We ran B2GP-PLYP-D3(BJ)//ωB97X-D3(BJ) on the reaction CHBr2(g) + e⁻ → CBr2⁺(g) + H⁻(g) + e⁻ (remark: not checked against measurements) and found that its reaction threshold energy from thermochemistry at 0 K is 11.88 eV.